Simulation summary

amorphous InGaZnO4 of low density (5.24 g/cm³), O atom (of a hydroxyl; neighbours Ga at 1.88 Å (which has 4 O), In at 2.17 Å (5 O); H at 0.977 Å; 0.98 Å from the defect) at interstitial H (charge +1; as a hydroxyl; nearest metals Ga at 2.3 Å, Zn at 2.5 Å, In at 2.6 Å, Ga at 2.8 Å and Zn at 3.4 Å), 1 eV broadening, energy scale calibrated to ZnO's measured peak by r2SCAN with a full core hole (remark: not checked against measurements; a learned potential made the glass; includes a lasting rearrangement of the glass) => σ_peak (O K-edge absorption, 1st of 2 peaks) 1.32 Mb, X-ray absorption cross-section σ at the 2nd of 2 O K-edge peaks 1.15 Mb